DFT results

* K2PtNpO6 (space group #139): r2SCAN mean Bader basin volume (K) 19.6 Å³, mean Bader basin volume (Pt) 17.9 Å³, mean Bader basin volume (Np) 13.5 Å³, mean Bader basin volume (O) 14.9 Å³